Computed values

Calculations on amorphous Nb29Ta26Ti14Te31 oxide with r2SCAN+rVV10 (remark: a learned potential made the glass) yield a dens. of 5.477 g/cc, a Young's modulus of 65.514 GPa, a mean cationic coordination number ⟨CN⟩ of 5.082, a mean bond length ⟨d⟩ of 1.951 Å and a formation energy of -2.444 eV atom⁻¹.
With DFT-r2SCAN, we obtain for Zr76Cu24 glass (remark: a learned potential made the glass) a dens. of 6.866 g/cc, an average coordination number of 12.227, a mean bond length ⟨d⟩ of 3.071 Å and a formation energy of 0.030 eV atom⁻¹.